Calculated properties

| Formula | Space group | Method | Remark | E_mix (ref. Li₂TaNbO₆ and Li₂BiNbO₆, both C2/m) [meV per atom] |
|---|---|---|---|---|
| Li₄TaBiNb₂O₁₂ | C2 | DFT-PBEsol | doubtful: the cell and its end members may not have kept one structure | 19.28 |